r2SCAN+rVV10 predicts that tetragonal sodium thioantimonate has a bulk elastic modulus of 26 GPa. DFT (r2SCAN) gives ZrVSi (No. 129) a bulk elastic modulus of 155 GPa. DFT (r2SCAN) gives In2HfO5 (No. 62) a bulk elastic modulus of 161 GPa. r2SCAN+rVV10 predicts that Ba4VN4 (No. 2) has a bulk elastic modulus of 37 GPa. DFT (r2SCAN) gives Ta3Pd7Au2 (No. 139) a bulk elastic modulus of 225 GPa. r2SCAN+rVV10 gives SrCd2Sb2 (No. 164) a bulk elastic modulus of 45 GPa. DFT (r2SCAN) gives Li3Ni4Ge2 (No. 164) a bulk elastic modulus of 110 GPa. r2SCAN+U gives MgNi7Ge12O32 (No. 8) a bulk elastic modulus of 168 GPa.